DFT results

ReMoO6 [P4/mmm] by LDA → lattice constant a 5.294 Å, lattice constant c 3.739 Å, density 5.991 g/cm³, longest distance from Re to its first shell of neighbours 1.870 Å
RbBiO2 [R-3m] by PBE → volume 19.1 Å³ per atom